Calculated properties

According to ωB97M-V//ωB97X-D3(BJ), the gas-phase dissociation WO2H(OiPr)⁻ → WO2H⁻ + OiPr (remark: not checked against measurements; a ground state's spin is unsure; spin-contaminated) has a dissociation energy at 0 K of 4.17 eV.